Simulation summary

PBEsol barriers and modes in the five-frequency model predicts that an isolated Tl atom in bulk Ag subjected to −1.3 GPa at 395 °C (remark: positive pressure is hydrostatic tension) has a log10 solute diff. coeff. (cm2/s) of -14.90.

Our DFT code (rVV10) gives the CF₂I₂ system an E_latt of 80.3 kJ/mol and a molar volume of 74.1 cm³/mol.

Our DFT code (PBEsol) predicts that SiC: 4H-SiC with 1 Al and 3 C added, and 3 Si removed, structure b7be10 has a total energy change from the initial state of -1.75 eV.

DFT-PBE predicts that a (011) slab of Li₂BaGe (Pmmn) has an E_surf of 0.5 J/m^2.

DFT-r2SCAN predicts that Al2TeO6 (P42/mnm) has a magnetic moment per atom of 0.0 μ_B/atom.

DFT-r2SCAN predicts that ThPtIn (P6̄2m) has a ρ of 12.88 g/cc, an E_hull (compound itself excluded from the hull) of -58 meV atom⁻¹, an E_coh per atom of 5.74 eV per atom and an electronic density of states at the Fermi level N(E_F) of 0.41 per eV per atom.

r²SCAN+rVV10 gives NaC₆ (R3̄m) a formation energy from the elements of 0.0 eV per atom.

DFT-r2SCAN predicts that a (112) slab of PrNiSi (I4₁md) (no spin) has an E_surf of 1.2 J/m^2.

VASP (LDA) gives cadmium ejected from its lattice site in GaN under an applied strain of +1.2% a knock-on threshold electron energy of 654 keV, a Frenkel defect energy of 9.91 eV, an activation energy for return of 0.0701 eV and a relaxation volume of the defect pair of 14.8 Å^3.

VASP (PBEsol with hybrid band edges) gives GaSe co-doped with 10^17.3 cm⁻³ Cd and 10^19.5 cm⁻³ Te and grown at 900 °C with an anion share of 0.85 (remark: in holes, at the solubility limit) a log10 doping limit (cm⁻³) of 16.39.

r²SCAN, with faces that a learned potential relaxed and DFT didn't predicts that Sr₃NdNi₄ (R3̄m) has a formation energy of a 5 nm nanoparticle from MLIP-relaxed slabs (no DFT relaxation) of 0.050 eV per atom.

r²SCAN+rVV10 gives Ra₂ZnP₂ (Ibam) a magnetic moment per atom of 0.0 μ_B/atom.

DFT-r2SCAN predicts that ScRhSb (F-43m) has a magnetic moment per atom of 0.0 μ_B/atom.

DFT-r2SCAN gives Li₃Sr₃Zn₂P₂ (R3m) a ρ of 3.42 g/cc and an E_coh per atom of 2.71 eV per atom.

r²SCAN+rVV10 predicts that Tl₈Sm₇InSe₁₆ (C2/m) (remark: 4f moments left out) has a magnetic moment per atom of 0.0 μ_B/atom.

DFT-PBE predicts that CrB-type LaGa has a ρ of 6.18 g/cc, an E_hull (compound itself excluded from the hull) of -22 meV atom⁻¹, an E_coh per atom of 4.02 eV per atom and an electronic density of states at the Fermi level N(E_F) of 0.91 per eV per atom.

PBE against the same mixture predicts that CaNi4Ga2 (P42/mnm) (compare: mixture) has an energy above the competing phase assemblage with the Perdew-Burke-Ernzerhof functional of 46 meV atom⁻¹.

Our DFT code (PBEsol) predicts that Si: silicon with 2 Cu and 1 H added, and 1 Si removed, in charge state +1, structure f951ed has a total energy change from the initial state of -1.44 eV.

a fit to the RPA's screening (on r²SCAN's bands) predicts that BiSCl (bismuth sulfide chloride) (R3̄m) has a range-separation parameter of 1.22 Å⁻¹.

DFT-r2SCAN gives SrPdH (Cmcm) an atomic volume of 18 Å³/atom.

DFT-r2SCAN predicts that MgBH₂F₂(BF₄) (P1) has an atomic volume of 12 Å³/atom.

r²SCAN+rVV10 gives a (011) slab of ZrAsTe (Immm) an E_surf of 0.5 J/m^2.

r²SCAN+rVV10 predicts that SrTh₃Ni₄ (Pmmn) has an atomic volume of 23 Å³/atom.

VASP (PBEsol) predicts that crystalline ScCo (B₂) at Co-richness level 0.7 has a relative surface area of {100} faces of 54.2 %, a mean work function ⟨φ⟩ of 3.26 eV and an average surface stress of 0.957 N/m.